Compound & Symmetry & Case & Method & Remark & Result \\
\hline
HfTa3WB5O20 & I4_1md & - & HSE & - & computed VBM–CBM gap 3.67 eV \\
Cu2RuWO6 & P2/c & - & r²SCAN & - & ρ 6.40 g/cm³; formation energy ΔEcp relative to the most competing phases 119 meV per atom; atomization energy per atom 5.23 eV per atom; density of states at the Fermi level 0.08 per eV per atom \\
In2SnTe & I-42d & - & r²SCAN & - & formation energy -0.24 eV per atom \\
Cu3VO4 & I-42m & (1 1 0)-oriented surface & r²SCAN+U+rVV10 & perhaps lowered by a distortion & γ_surf 0.77 J/m2 \\